Ti₈Ta₄CoNi₃ in I4/mmm was studied in DFT (r2SCAN), where its density ρ equals 9.027 g/cm3, its mean NN distance equals 2.661 Å, its unit cell dimension a equals 5.961 Å, its lattice parameter c equals 13.89 Å, its average distance from Ni to its 8 nearest neighbors equals 2.600 Å and its average distance from Co to its 8 nearest neighbors equals 2.589 Å.
TaRhCu₂Ni₂ in Imm2 was studied in DFT (r2SCAN), where its density ρ equals 11.95 g/cm3, its mean NN distance equals 2.464 Å, its unit cell dimension a equals 4.680 Å, its unit-cell parameter b equals 4.726 Å, its lattice parameter c equals 6.638 Å and its average distance from Ni to its 6 nearest neighbors equals 2.354 Å.
Within DFT (r2SCAN), Ca₂Y₃LuO₈ in Cm is found to have a density ρ of 5.525 g/cm3, a mean NN distance of 2.240 Å, a unit cell dimension a of 10.94 Å, a unit-cell parameter b of 3.286 Å, a lattice parameter c of 10.86 Å and a conventional-cell β of 90.20 degrees.
Within DFT (r2SCAN), CaIrAlGa₅ in P4mm is found to have a density ρ of 6.681 g/cm3, a mean NN distance of 2.605 Å, a unit cell dimension a of 4.247 Å, a lattice parameter c of 8.378 Å, an average distance from Ga to its 5 nearest neighbors of 2.625 Å and an average distance from Al to its 5 nearest neighbors of 2.600 Å.